the relaxation of a second structure type (r²SCAN) gives CaCl2 (calcium dichloride) (Pbca) a calculated change of the functional's gap to the rutile form of -0.22 eV and a change of volume to the rutile form of 13.7 %. r²SCAN+rVV10 predicts that the (010) surface of CdZn2TeSe2 (Cc) has an ionization energy of 5.72 eV. r2SCAN gives CaNiAu5As3 (Pm) a formation energy of -0.26 eV/atom. r2SCAN gives B1 Ir2 Sc6 (C2/m) a formation energy of -0.59 eV/atom. r2SCAN predicts that Mg2MnWN4 (P21) has a largest atomic moment of 3.84 μB, a magnetisation of 0.00 T and a lead of parallel spins over the best other order of -84 meV per magnetic atom. r²SCAN+rVV10 predicts that O7 Ta2 Zr1 (P1) has a volume of 12.3 Å³/atom. r2SCAN gives Be2 N6 Si3 Zn1 (Cm) a density of 3.86 g/cm³ and a cohesive energy of 5.52 eV/atom. r2SCAN gives As5 Ba3 W1 Y1 (C2/c) a formation energy of -1.12 eV/atom.